1. amorphous In-Ga-Zn-O (In:Ga:Zn = 1:1:2), Ga atom (bonded to 4 O; 3.96 Å from the defect) (the higher in shift of 2 such) at an O vacancy holding two H (charge 0; as two H on metals; the missing O was bonded to 3 In and 1 Zn; nearest metals In at 2.1 Å, Zn at 2.3 Å, In at 2.5 Å, In at 2.6 Å and Zn at 3.4 Å): DFT-r2SCAN (remark: not checked against measurements; a learned potential made the glass; includes a lasting rearrangement of the glass; with the core hole its sign may differ) initial-state chemical shift of the Ga 1s binding energy from its mean in the defect-free film 0.06 eV, initial-state Ga 1s core-level binding energy shift relative to the same atom in the defect-free structure -0.01 eV
2. Ir (Fm3̄m, cubic), N atoms randomly occupying interstitial sites, concentration of 2.9 per 100 host sites: r2SCAN on PBEsol geometries approximate relative contribution of iridium to the PDOS at EF 100 %, approximate relative contribution of nitrogen to the PDOS at EF 0.0 %
3. rearranged amorphous Si₃N₄ with F and NH, one impact of a neutral 50 eV Ar atom, incident along the normal, on a line that passes 1.77 Å from H 0.7 Å above the top and 1.30 Å from N at the top, slab at 0 K: r2SCAN molecular dynamics (remark: the total energy wasn't well conserved; one trajectory, not a mean; a learned potential made the glass) final Ek(remaining atoms) at t = 351 fs 11.31 eV, potential energy change at the end of the simulation (351 fs) 14.08 eV, dissipated energy E_diss from damping that mimics the surrounding solid (end of run, 351 fs) 22.79 eV
4. gas-phase proton-transfer reaction SiH₂I₂ + HCl → SiHClI₂ + H₂: transition-state theory with Eckart tunneling on ωB97M-V//ωB97X-D3(BJ) (remark: this method missed its lab check on rates) log₁₀ of the second-order rate constant (cm³ molecule⁻¹ s⁻¹) in the infinite-pressure limit at 100 °C -35.1, log₁₀ of the second-order rate constant (cm³ molecule⁻¹ s⁻¹) in the infinite-pressure limit at 200 °C -30.4, log₁₀ of the second-order rate constant (cm³ molecule⁻¹ s⁻¹) in the infinite-pressure limit at 300 °C -27.3, log₁₀ of the second-order rate constant (cm³ molecule⁻¹ s⁻¹) in the infinite-pressure limit at 400 °C -25.1
5. aqueous conversion of [Cu(C6H5O2)(H2O)3]⁺ (square pyramidal, doublet, ligand bound by 1 phenolic O and 1 phenolic OH, protonated at coordinated phenolic O) to [Cu(C6H5O2)(H2O)5]⁺ (octahedral, doublet, ligand bound by 1 phenolic O, protonated at phenolic O), balanced by liquid water; ligand, in any protonation state: catecholate: LC-ωPBE-D3(BJ)/SMD//B3LYP-D4 with no outer waters (remark: not checked against measurements) standard Gibbs energy difference (products − reactants) at 25 °C 22.0 kJ mol⁻¹
6. pair of neutral N and Ne atoms in vacuum, lowest-lying state found, measured from the free-atom dissociation limit: scalar-relativistic PBE0 (remark: not checked against measurements) interaction energy at a separation of 0.07 Å 9169.8 eV, interaction energy at a separation of 0.1 Å 5466.7 eV, interaction energy at a separation of 0.125 Å 3835.9 eV, interaction energy at a separation of 0.15 Å 2817.2 eV, interaction energy at a separation of 0.2 Å 1683.6 eV, interaction energy at a separation of 0.25 Å 1112.5 eV
7. the reaction 3 MoO2I2(g) → Mo(s) + 2 MoOI3(g) + 2 O2(g): r2SCAN+rVV10//rev-vdW-DF2 (remark: this method missed its lab check, putting depositions too far uphill) reaction energy (electronic) 9.52 eV, free energy of reaction, ΔGr, at 200 °C and a partial pressure of 1 bar for each gas 8.66 eV, free energy of reaction, ΔGr, at 300 °C and a partial pressure of 1 bar for each gas 8.48 eV, free energy of reaction, ΔGr, at 400 °C and a partial pressure of 1 bar for each gas 8.31 eV
8. amorphous In-Ga-Zn oxide (In:Ga:Zn = 2:2:1), O atom (bonded to 1 In, 1 Ga and 1 Zn at 1.83 to 2.18 Å), defect-free, quenched sample 1: DFT-r2SCAN (remark: such values missed their lab check; a learned potential made the glass) ¹⁷O NMR quadrupolar coupling parameter C_Q -4.64 MHz, electric-field-gradient (EFG) asymmetry η 0.85
9. amorphous Al₂O₃ with 7.2 OH per 100 Å² of surface, reaction O-H* + MoO2Cl2 → O-MoO2Cl* + HCl at a full inhibitor layer of CF3COOH (bound by CF3COOH + OH* → C2O2F3* + H2O; 3.6 per nm²), 1.11 nm² of surface per supercell: optB88-vdW//r2SCAN+rVV10 (remark: not checked against measurements; an unconfirmed saddle; one patch of a glass that a learned potential made; the slab has a lower form) energy of the transition state with respect to the separated reactants 0.66 eV, reaction barrier from the adsorbed state 1.47 eV
10. pair of neutral As and In atoms in vacuum, lowest-lying state found, measured from the free-atom dissociation limit: scalar-relativistic ωB97M-V (remark: not checked against measurements) interaction energy at a separation of 1.3 Å 45.21 eV, interaction energy at a separation of 1.4 Å 29.10 eV, interaction energy at a separation of 1.5 Å 18.62 eV, interaction energy at a separation of 1.6 Å 11.69 eV, interaction energy at a separation of 1.8 Å 4.051 eV, interaction energy at a separation of 2 Å 0.788 eV
11. BuOH adsorbed on amorphous Si2N2O with 1.7 NH2, 3.4 OH and 3.4 NH per nm², molecular adsorption, coverage 0.85 nm⁻²: HSE06-D3//r2SCAN+rVV10 (remark: not checked against measurements; one small patch, and a learned potential made the glass; the surface is metastable, as it has a lower form) Ead (negative values indicate attraction to the surface) -1.11 eV
12. amorphous In-Ga-Zn oxide (In:Ga:Zn = 2:1:2), O atom (neighbours Zn at 1.99 Å (which has 4 O), In at 2.10 Å (5 O), In at 2.17 Å (6 O), In at 2.18 Å (5 O); 2.84 Å from the defect) at an O vacancy (charge +1; the missing O was bonded to 2 In and 1 Zn; nearest metals In at 2.0 Å, In at 2.1 Å, Zn at 2.3 Å, Zn at 2.9 Å and Ga at 3.6 Å): DFT-r2SCAN (remark: not checked against measurements; a learned potential made the glass; it may ionize in a larger cell; this form is never the stable one in HSE06) A_iso(¹⁷O) -66.0 MHz, principal value of A(¹⁷O) with the smallest magnitude -59.0 MHz, intermediate-magnitude principal value of the ¹⁷O hyperfine tensor -59.3 MHz, largest-magnitude principal component of the oxygen-17 hyperfine interaction -79.6 MHz
13. gaseous GeMeF, name: fluoro(methyl)germanium: binary-encounter-Bethe (BEB) theory on Hartree-Fock orbitals with an ωB97M-V threshold (remark: not checked against measurements) maximum of the total ionization cross section σ_ion(E) for electron collisions 7.06 Å², position of the maximum in the electron ionisation cross-section 76 eV
14. the gas-phase dissociation SnH2(OMe)⁺ → SnH2 + OCH3⁺ (rearranged): ωB97M-V//ωB97X-D3(BJ) (remark: not checked against measurements) 0 K dissociation energy 1.99 eV
15. amorphous InGaZnO₄ generated with a cooling rate of 3 K/ps, In atom (bonded to 6 O; 2.77 Å from the defect) at interstitial H (charge -1; as a hydroxyl; nearest metals Zn at 2.2 Å, In at 2.6 Å, Ga at 2.6 Å, In at 2.7 Å and In at 2.8 Å): DFT-r2SCAN (remark: such values missed their lab check, which had only other elements; a learned potential made the glass; metals trap two of the electrons, and in HSE06 such forms are almost never as stable as charge +1; includes a lasting rearrangement of the glass) ¹¹⁵In nuclear quadrupole coupling constant (C_Q) -137 MHz, electric-field-gradient (EFG) asymmetry η 0.87
16. [Ru(C₂H₄NO₂)(H₂O)₄]+ in water, octahedral, singlet, ligand bound by 1 amine N and 1 carboxyl O; ligand, in any protonation state: glycinate: B3LYP-D4/C-PCM with 12 explicit outer waters mean ruthenium–carboxyl oxygen bond length 2.070 angstrom, average Ru–N(amino) bond distance 2.103 angstrom, ⟨r(Ru–OH2)⟩ 2.176 angstrom, number of hydrogen bonds donated to outer-sphere water molecules 9, hydrogen-bond number NHB (donor: outer waters, acceptor: solute) 5
17. clean C54-TiSi₂(001) slab, C atom (bonded to H and 2 C, and to Ti of the surface; one of 4 alike) of intact adsorbed CoCp2, surface coverage 0.64 nm⁻²: r2SCAN ΔSCF on r2SCAN+rVV10 geometries (remark: its lab check passed, but had no case like this; the thin slab distorts; the surface is metastable, as it has a lower form; partly dissociated, with a bond stretched by over 18%) Fermi-referenced C 1s XPS binding energy calibrated to a single measured peak 284.37 eV
18. c-Si, Cuᵢ–B_Si, 0 charge state, C_3v configuration: DFT-r2SCAN (remark: further local modes may be missing) length of the shortest B–Si bond at the defect center in a supercell of 64 lattice sites with single-k-point sampling 2.071 angstrom, total spin moment m_spin 0 Bohr magnetons
19. wz-AlN with a cation-site In concentration of 33.3%, (0001) film, equibiaxial strain -3%, one SQS realization, cell contents Al₃₂In₁₆N₄₈: r2SCAN+rVV10 effective number of nearest neighbors of Al 4.0, mean bond length at Al sites 1.881 angstrom, effective number of nearest neighbors of In 4.0, mean bond length at In sites 2.101 angstrom, effective number of nearest neighbors of N 3.7, mean bond length at N sites 1.923 angstrom
20. amorphous In-Ga-Zn oxide (In:Ga:Zn = 4:2:3), O atom (bonded to 2 In, 1 Ga and 1 Zn; 3.00 Å from the defect) at interstitial H (charge +1; as a hydroxyl; nearest metals Zn at 2.4 Å, In at 2.4 Å, In at 2.7 Å, In at 2.8 Å and In at 3.0 Å): DFT-r2SCAN (remark: not checked against measurements; a learned potential made the glass; without the cell's charged background, about 0.2 eV higher per unit of positive charge; with the core hole its sign may differ) initial-state chemical shift of the O 1s binding energy from its mean in the defect-free film 0.32 eV, initial-state O 1s core-level binding energy shift relative to the same atom in the defect-free structure 0.10 eV
21. the gas-phase reaction SbCl → Sb + Cl: CCSD(T)//PBE0-D3(BJ) bond strength as the dissociation enthalpy at T = 298 K 287.5 kJ mol⁻¹
22. SiCl₃N(CH₃)₂(ads) → N(CH₃)₂(ads) + SiCl₃(ads) on mixed-terminated (Ni/Si) NiSi(111): RPBE//rev-vdW-DF2 (remark: only an estimate, as no saddle converged; further bonds break past the saddle; the reactant is unbound in this method, so this means little) barrier height from the adsorbed reactant to the transition state 0.92 eV
23. the gas-phase dissociative electron attachment e⁻ + BH2(tBu) → BH2 + tBu⁻: PBE0-D3(BJ)//ωB97X-D3(BJ) (remark: not checked against measurements) thermochemical threshold at 0 K 4.13 eV
24. hydroxylated MgO(111) with 13.1 bridging OH per nm², reaction O-H* + SiMe3(NMe2) → O-SiMe3* + HNMe2 (first ligand exchange), slab model with a 0.91 nm² lateral cell: RPBE//r2SCAN+rVV10 (remark: not checked against measurements; other bonds change too) reaction energy with both reactants and products at infinite separation -0.06 eV, reaction energy from separated reactants to adsorbed products, before desorption 0.15 eV, product desorption energy -0.22 eV